- tetragonal RbMnPS₄ (I4/mcm, #140): r2SCAN+rVV10 E(VB) − E(VB−1) in the spin channel of the valence-band maximum 0.00 eV